| compound | space group | functional | result |
|---|---|---|---|
| K2U2HfS6 | C2/m | r2SCAN+rVV10 | number of electrons in occupied 3p states per S atom 4.7; centre of gravity of the occupied S 3p states with respect to the Fermi energy -3.94 eV |
| RbTlMgF6 | Imma | DFT-r2SCAN | number of electrons in occupied 4p states per Rb atom 6.0; barycentre of the filled part of the Rb 4p band referenced to the valence band edge Ev -7.44 eV; number of electrons in occupied 6s states per Tl atom 0.6; barycentre of the filled part of the Tl 6s band referenced to the valence band edge Ev -4.73 eV; number of electrons in occupied 6p states per Tl atom 0.5; barycentre of the filled part of the Tl 6p band referenced to the valence band edge Ev -2.53 eV |
| TaCoRuSn | F-43m | DFT-r2SCAN | number of electrons in occupied 5d states per Ta atom 4.0; barycentre of the filled part of the Ta 5d band referenced to the valence band edge Ev -3.03 eV; number of electrons in occupied 3d states per Co atom 7.8; barycentre of the filled part of the Co 3d band referenced to the valence band edge Ev -2.45 eV; number of electrons in occupied 4d states per Ru atom 7.5; barycentre of the filled part of the Ru 4d band referenced to the valence band edge Ev -2.83 eV |
| C36H20F8N4O8 | P-1 | r2SCAN+rVV10 | number of electrons in occupied 2p states per N atom 3.5; barycentre of the filled part of the N 2p band referenced to the valence band edge Ev -5.67 eV; number of electrons in occupied 2p states per F atom 5.2; barycentre of the filled part of the F 2p band referenced to the valence band edge Ev -6.00 eV |
| ScFe4B4 | P42/n | DFT-r2SCAN | number of electrons in occupied 3d states per Sc atom 1.7; centre of gravity of the occupied Sc 3d states with respect to the Fermi energy -2.86 eV; number of electrons in occupied 3d states per Fe atom 6.8; centre of gravity of the occupied Fe 3d states with respect to the Fermi energy -2.78 eV; number of electrons in occupied 2p states per B atom 2.7; centre of gravity of the occupied B 2p states with respect to the Fermi energy -4.48 eV |
| C22H30O4S2Si2 | P-1 | r2SCAN+rVV10 | number of electrons in occupied 1s states per H atom 0.7; barycentre of the filled part of the H 1s band referenced to the valence band edge Ev -5.47 eV; number of electrons in occupied 3p states per Si atom 1.9; barycentre of the filled part of the Si 3p band referenced to the valence band edge Ev -4.31 eV; number of electrons in occupied 2p states per C atom 3.1; barycentre of the filled part of the C 2p band referenced to the valence band edge Ev -4.08 eV |
| LaSnF5 | C2/c | DFT-r2SCAN | number of electrons in occupied 5d states per La atom 0.9; barycentre of the filled part of the La 5d band referenced to the valence band edge Ev -4.07 eV; number of electrons in occupied 4f states per La atom 0.2; barycentre of the filled part of the La 4f band referenced to the valence band edge Ev -3.39 eV; number of electrons in occupied 5s states per Sn atom 1.7; barycentre of the filled part of the Sn 5s band referenced to the valence band edge Ev -2.82 eV |
| LaSbS | P4/nmm | r2SCAN+rVV10 | number of electrons in occupied 3p states per S atom 4.6; centre of gravity of the occupied S 3p states with respect to the Fermi energy -3.15 eV |
| beta-NaSn | - | DFT-r2SCAN | number of electrons in occupied 5s states per Sn atom 1.6; barycentre of the filled part of the Sn 5s band referenced to the valence band edge Ev -6.54 eV; number of electrons in occupied 5p states per Sn atom 2.9; barycentre of the filled part of the Sn 5p band referenced to the valence band edge Ev -2.00 eV |
| LaNiC | P42/mmc | DFT-r2SCAN | number of electrons in occupied 5d states per La atom 2.1; number of electrons in occupied 4f states per La atom 0.2; centre of gravity of the occupied La 4f states with respect to the Fermi energy -2.17 eV; number of electrons in occupied 3d states per Ni atom 8.7; centre of gravity of the occupied Ni 3d states with respect to the Fermi energy -2.29 eV; number of electrons in occupied 2p states per C atom 3.3 |
| ordered Ti3In0.75Al0.25 | P4/mmm | DFT-r2SCAN | number of electrons in occupied 3p states per Al atom 2.7; centre of gravity of the occupied Al 3p states with respect to the Fermi energy -2.38 eV |
| KNaBeBr4 | P21/m | r2SCAN+rVV10 | number of electrons in occupied 3p states per K atom 6.0; barycentre of the filled part of the K 3p band referenced to the valence band edge Ev -12.13 eV; number of electrons in occupied 4p states per Br atom 5.5; barycentre of the filled part of the Br 4p band referenced to the valence band edge Ev -1.40 eV |
| Nb2NiAu | P4/mmm | DFT-r2SCAN | number of electrons in occupied 4d states per Nb atom 4.4; centre of gravity of the occupied Nb 4d states with respect to the Fermi energy -2.35 eV; number of electrons in occupied 3d states per Ni atom 8.8; centre of gravity of the occupied Ni 3d states with respect to the Fermi energy -2.09 eV; number of electrons in occupied 5d states per Au atom 9.4; centre of gravity of the occupied Au 5d states with respect to the Fermi energy -5.83 eV |
| K3Bi3PuS8 | R-3m | r2SCAN+rVV10 | number of electrons in occupied 5f states per Pu atom 5.1; barycentre of the filled part of the Pu 5f band referenced to the valence band edge Ev -1.02 eV; number of electrons in occupied 3p states per S atom 4.8; barycentre of the filled part of the S 3p band referenced to the valence band edge Ev -1.82 eV |
| MnPd2Cu2Au | Pmc21 | DFT-r2SCAN | number of electrons in occupied 3d states per Mn atom 5.5; centre of gravity of the occupied Mn 3d states with respect to the Fermi energy -3.40 eV; number of electrons in occupied 4d states per Pd atom 9.5; centre of gravity of the occupied Pd 4d states with respect to the Fermi energy -2.80 eV; number of electrons in occupied 3d states per Cu atom 9.8; centre of gravity of the occupied Cu 3d states with respect to the Fermi energy -2.35 eV |
| Ta3VCr7Al | P3m1 | DFT-r2SCAN | number of electrons in occupied 5d states per Ta atom 4.0; centre of gravity of the occupied Ta 5d states with respect to the Fermi energy -2.22 eV; number of electrons in occupied 3d states per V atom 3.9; centre of gravity of the occupied V 3d states with respect to the Fermi energy -1.59 eV; number of electrons in occupied 3d states per Cr atom 5.2; centre of gravity of the occupied Cr 3d states with respect to the Fermi energy -1.91 eV |
| KAg5F8 | P1 | DFT-r2SCAN | number of electrons in occupied 3p states per K atom 6.0; barycentre of the filled part of the K 3p band referenced to the valence band edge Ev -12.17 eV; number of electrons in occupied 4d states per Ag atom 9.7; barycentre of the filled part of the Ag 4d band referenced to the valence band edge Ev -1.92 eV; number of electrons in occupied 2p states per F atom 5.7; barycentre of the filled part of the F 2p band referenced to the valence band edge Ev -3.97 eV |
| Ti2CoIr2CuAl2 | P-4m2 | DFT-r2SCAN | number of electrons in occupied 3d states per Ti atom 2.9; centre of gravity of the occupied Ti 3d states with respect to the Fermi energy -2.72 eV; number of electrons in occupied 3d states per Co atom 7.8; centre of gravity of the occupied Co 3d states with respect to the Fermi energy -2.40 eV; number of electrons in occupied 5d states per Ir atom 8.1; centre of gravity of the occupied Ir 5d states with respect to the Fermi energy -3.59 eV |
| Na2ScGaBr6 | R3 | r2SCAN+rVV10 | number of electrons in occupied 3d states per Sc atom 1.5; number of electrons in occupied 4s states per Ga atom 1.9; barycentre of the filled part of the Ga 4s band referenced to the valence band edge Ev -2.86 eV; number of electrons in occupied 4p states per Ga atom 0.9; number of electrons in occupied 4p states per Br atom 5.5; barycentre of the filled part of the Br 4p band referenced to the valence band edge Ev -2.22 eV |
| Cs2Zr(IO3)6 | R-3 | DFT-r2SCAN | number of electrons in occupied 2p states per O atom 4.9; barycentre of the filled part of the O 2p band referenced to the valence band edge Ev -2.14 eV |
| Rb4Cd3SnCl12 | Im-3m | r2SCAN+rVV10 | number of electrons in occupied 4p states per Rb atom 6.0; barycentre of the filled part of the Rb 4p band referenced to the valence band edge Ev -10.68 eV; number of electrons in occupied 4d states per Cd atom 10; barycentre of the filled part of the Cd 4d band referenced to the valence band edge Ev -8.29 eV; number of electrons in occupied 5s states per Sn atom 1.9; barycentre of the filled part of the Sn 5s band referenced to the valence band edge Ev -4.84 eV |
| orthorhombic Ba2GdCu3O7 | - | DFT-r2SCAN | number of electrons in occupied 3d states per Cu atom 9.2; centre of gravity of the occupied Cu 3d states with respect to the Fermi energy -2.76 eV; number of electrons in occupied 2p states per O atom 5.1; centre of gravity of the occupied O 2p states with respect to the Fermi energy -2.65 eV |
| Ca6GaGe2 | Immm | DFT-r2SCAN | number of electrons in occupied 4s states per Ga atom 1.7; centre of gravity of the occupied Ga 4s states with respect to the Fermi energy -5.39 eV; number of electrons in occupied 4p states per Ga atom 3.5; centre of gravity of the occupied Ga 4p states with respect to the Fermi energy -0.86 eV; number of electrons in occupied 4s states per Ge atom 1.7; centre of gravity of the occupied Ge 4s states with respect to the Fermi energy -7.89 eV |
| ordered BiSI0.5Cl0.5 | Pmm2 | r2SCAN+rVV10 | number of electrons in occupied 6s states per Bi atom 2.0; barycentre of the filled part of the Bi 6s band referenced to the valence band edge Ev -9.94 eV; number of electrons in occupied 6p states per Bi atom 2.1; number of electrons in occupied 3p states per S atom 4.7; barycentre of the filled part of the S 3p band referenced to the valence band edge Ev -2.22 eV; number of electrons in occupied 5p states per I atom 5.2 |
| La3Mg2In4 | C2/m | DFT-r2SCAN | number of electrons in occupied 5d states per La atom 2.3; centre of gravity of the occupied La 5d states with respect to the Fermi energy -1.54 eV; number of electrons in occupied 4f states per La atom 0.1; centre of gravity of the occupied La 4f states with respect to the Fermi energy -0.99 eV; number of electrons in occupied 5s states per In atom 1.2; centre of gravity of the occupied In 5s states with respect to the Fermi energy -5.51 eV |
| Y3Mg3RhCuGa | P-6 | DFT-r2SCAN | number of electrons in occupied 4d states per Y atom 2.2; centre of gravity of the occupied Y 4d states with respect to the Fermi energy -1.82 eV; number of electrons in occupied 4d states per Rh atom 8.5; centre of gravity of the occupied Rh 4d states with respect to the Fermi energy -2.40 eV; number of electrons in occupied 3d states per Cu atom 9.8; centre of gravity of the occupied Cu 3d states with respect to the Fermi energy -3.17 eV |
| WAlSi | Fdd2 | DFT-r2SCAN | number of electrons in occupied 5d states per W atom 5.4; centre of gravity of the occupied W 5d states with respect to the Fermi energy -2.84 eV; number of electrons in occupied 3p states per Al atom 2.1; centre of gravity of the occupied Al 3p states with respect to the Fermi energy -4.76 eV; number of electrons in occupied 3p states per Si atom 2.8; centre of gravity of the occupied Si 3p states with respect to the Fermi energy -4.43 eV |
| Cs3CrSe4 | Aem2 | r2SCAN+rVV10 | number of electrons in occupied 5p states per Cs atom 6.0; centre of gravity of the occupied Cs 5p states with respect to the Fermi energy -8.66 eV; number of electrons in occupied 3d states per Cr atom 4.9; centre of gravity of the occupied Cr 3d states with respect to the Fermi energy -2.63 eV; number of electrons in occupied 4p states per Se atom 4.8; centre of gravity of the occupied Se 4p states with respect to the Fermi energy -2.02 eV |
| YMg2Pd3 | P4/mmm | DFT-r2SCAN | number of electrons in occupied 4d states per Y atom 2.1; centre of gravity of the occupied Y 4d states with respect to the Fermi energy -2.58 eV; number of electrons in occupied 4d states per Pd atom 9.5; centre of gravity of the occupied Pd 4d states with respect to the Fermi energy -3.27 eV |
| LaSeS | P4/nmm | DFT-r2SCAN | number of electrons in occupied 5d states per La atom 1.8; number of electrons in occupied 4f states per La atom 0.2; centre of gravity of the occupied La 4f states with respect to the Fermi energy -2.58 eV; number of electrons in occupied 4p states per Se atom 4.2; centre of gravity of the occupied Se 4p states with respect to the Fermi energy -3.52 eV; number of electrons in occupied 3p states per S atom 4.7 |
| Y[B(OH)4](SO4)·2H2O | P-1 | r2SCAN+rVV10 | number of electrons in occupied 3p states per S atom 1.2; barycentre of the filled part of the S 3p band referenced to the valence band edge Ev -6.08 eV; number of electrons in occupied 2p states per O atom 4.9; barycentre of the filled part of the O 2p band referenced to the valence band edge Ev -3.02 eV |
| CaScPt2 | P4/mmm | DFT-r2SCAN | number of electrons in occupied 3d states per Sc atom 1.8; centre of gravity of the occupied Sc 3d states with respect to the Fermi energy -3.14 eV; number of electrons in occupied 5d states per Pt atom 9.2; centre of gravity of the occupied Pt 5d states with respect to the Fermi energy -3.35 eV |